Computed values

Formula & System & Functional & Remark & Result \\
\hline
undercoordinated Si site (one dangling bond, back bonds to Ge, O and Si) with additional fluorine near the interface of HfO₂/SiO₂ on (001)-oriented Si₀.₇₅Ge₀.₂₅ pseudomorphically strained to Si & Si₀.₇₅Ge₀.₂₅ side, 0.6 Å from interface 1, i.e. the upper (001) face of Si₀.₇₅Ge₀.₂₅ meeting SiO₂ & HSE06 hybrid DFT & one site in one model & net spin magnetic moment in charge state 0 0.00 μ_B; shortest bond length of the F atom, to Si, charge state 0 1.601 Å; intrinsic atomic orbital (IAO) partial charge of F in charge state 0 -0.54 e \\
hydroxylated wurtzite ZnO(10-10), with 3.0 terminal OH, 3.0 bridging OH and 3.0 H2O per nm² & reaction O-H* + ZrCl4 → O-ZrCl3* + HCl (first ligand exchange), lateral cell area of 1.34 nm² & HSE06-D3(BJ)//r²SCAN+rVV10 & not checked against measurements; other bonds change too & ΔE_ads before reaction (negative if bound) -2.35 eV; reaction energy from separated reactants to separated products -1.12 eV; reaction energy ΔE, separated reactants → adsorbed products (before desorption) -1.12 eV; desorption energy of the volatile product 0.01 eV \\
α-gallium(III) nitride & Mg-F pair (Mg_Ga–Fᵢ), ground-state structure at each charge state q & HSE06 hybrid DFT & not checked against measurements & (-1/-2) charge transition level above the VBM 1.39 eV; rate of change with pressure of ET − EV for the (-1/-2) level -4 meV/GPa; ∂(E_CBM − ε(-1/-2))/∂P 42 meV/GPa \\
amorphous InGaZnO4 of low density (4.75 g/cm³) & O atom (of a hydroxyl; neighbours Ga at 1.92 Å (which has 4 O), In at 2.21 Å (5 O); H at 0.992 Å; 0.99 Å from the defect) at interstitial H (charge -1; as a hydroxyl; nearest metals Ga at 2.5 Å, Zn at 2.7 Å, In at 2.8 Å, In at 3.1 Å and In at 3.1 Å) & r2SCAN meta-GGA & such values missed their lab check; a learned potential made the glass; metals trap two of the electrons, and in HSE06 such forms are almost never as stable as charge +1; includes a lasting rearrangement of the glass & C_Q(¹⁷O) 6.45 MHz; quadrupolar asymmetry 0.63 \\
uncovered monoclinic HfO₂ (001) & etch step *Hf + *OH + HBr(g) → *Hf-Br + H2O(g) (HBr turning OH into H2O; once the site has reacted with 1 HBr), A = 1.06 nm² per surface cell & ωB97M-V//r²SCAN+rVV10 & not checked against measurements; a higher saddle may lie on the way; a lower path may exist; the reference surface relaxed to a lower form; the saddle covers only a later part of the step; the saddle covers only part of the step; the surface is metastable, as it has a lower form & ETS − E_products(ads) 0.40 eV \\
gas-phase dissociative ionization e⁻ + SnMe2(NMe2) → SnMe(NMe2)⁺ + CH3 + 2 e⁻ & - & ωB97M-V//ωB97X-D3(BJ) & not checked against measurements & 0 K thermochemical threshold energy 8.73 eV \\
reaction Rh(cod)* + O* → Rh(cyclo[CH2CH2CHCHCH2CHCHCH])* + OH* on Rh(211) & cod: 1,5-cyclooctadiene & RPBE//rev-vdW-DF2 & this method puts whole depositions too far uphill & ΔE of reaction with adsorbates at infinite separation -0.15 eV \\
SiMe3Cl adsorbed on hydroxylated α-Al2O3(0001), with 15.3 bridging OH per nm² & coverage 0.73 per nm², intact & rev-vdW-DF2//r²SCAN+rVV10 & not checked against measurements & adsorption energy, defined as E(adsorbate/surface) − E(surface) − E(free adsorbate) -0.49 eV \\
reaction cyclo[C(CH2CH3)CH2CH2CH2CH2]* → cyclo[C(CH2CH3)CH2CH2CH2CH]* + H* on Ni/Si-terminated NiSi(010) (axes b < a < c) & - & RPBE//rev-vdW-DF2 & not checked against measurements & ΔE of reaction with adsorbates at infinite separation -0.40 eV \\
dissociation step *SiClCH₃ → *CH₃ + *SiCl on the (111) facet of Ir & - & harmonic transition-state theory on r²SCAN+rVV10//rev-vdW-DF2 & the same calculation in rev-vdW-DF2 missed its lab check on barriers & log₁₀ of the forward rate constant kf (s⁻¹) at 200 °C 6.3; log₁₀ of the forward rate constant kf (s⁻¹) at 300 °C 7.3; log₁₀ of the forward rate constant kf (s⁻¹) at 400 °C 8.1; log10 of the reverse rate constant in s⁻¹ at 300 °C, per site at unit coverages 6.4 \\
β-Si₃N₄(0001) (NH₂: 6.0 nm⁻², NH: 6.0 nm⁻²) & etch step (*N)2(*NH)SiH + HF(g) → (*N)2(*NH)SiF + H2(g) (HF replacing H), 1.50 nm² slab model & transition-state theory on RPBE//r²SCAN+rVV10 & r2SCAN+rVV10 missed its lab check on barriers & log10 of the reaction rate per free site in s⁻¹ from the gas phase at 1 Torr and 25 °C -19.3; log10 of the reaction rate per free site in s⁻¹ from the gas phase at 1 Torr and 250 °C -9.8; log10 of the reaction rate per free site in s⁻¹ from the gas phase at 1 Torr and 600 °C -4.6; log10 of the rate constant in s⁻¹ for reaction from the adsorbed state at 25 °C -12.9; log10 of the rate constant in s⁻¹ for reaction from the adsorbed state at 250 °C -1.8 \\
sublimation of Be(BH₄)₂ & chain-type crystal, SG I41cd, 8 f.u./primitive cell & rev-vdW-DF2 & this method missed its lab check on differences between like compounds & zero-point contribution to ΔH_sub -9.1 kJ mol⁻¹ \\
ZnO:H (P63mc, [H] = 1.2×10²¹ cm⁻³, 2.78% of O sites) & periodic impurity array (q = 0), undoped r2SCAN latt. params., site sym. 3m, w/o SOC & LAK on r²SCAN geometries & not checked against measurements; another form is close in energy, and other methods may prefer it & Fermi level relative to the conduction band minimum of the undoped host at the same electron concentration with a jellium background 1.185 eV \\
an O vacancy holding one H in amorphous Ga-Zn oxide (Ga:Zn = 1:5) & - & DD-PBE0 & a learned potential made the glass; not checked against measurements; leaves out levels buried in the valence band; some of its traps are shallow in r2SCAN, and may ionise in a larger cell & standard deviation over sites of the occupied Kohn-Sham defect level, charge -1 0.49 eV \\
gaseous GeH2MeCl & name: chloro(methyl)germane & ωB97M-V//ωB97X-D3(BJ) & - & Cl 3p character of the orbital vacated on vertical ionization 60 %; C 2p character of the orbital vacated on vertical ionization 22 %; H 1s character of the orbital vacated on vertical ionization 11 %; Ge 4p character of the orbital vacated on vertical ionization 5 %; RMS radius of the orbital vacated by vertical ionization 1.9 Å \\
clean TiN(100) surface & reaction [C6H4N3]* + MoO2Cl2 → Cl* + [C6H4N3]MoO2Cl* at a full inhibitor layer of benzotriazole (bound by benzotriazole → C6H4N3* + ½ H2; 5.0 per nm²), less one molecule per cell,, 1.78 nm² surface unit cell, gas-phase pressure of 10 Pa & transition-state theory on r²SCAN+rVV10 & not checked against measurements; an unconfirmed saddle; its electronic state is in doubt; with estimated vibrations & log10 of the prefactor of the reaction from the adsorbed state in s⁻¹ at 400 °C 10.5; log10 of the first-order rate constant for reaction of the adsorbed species, in s⁻¹, at 400 °C 0.6 \\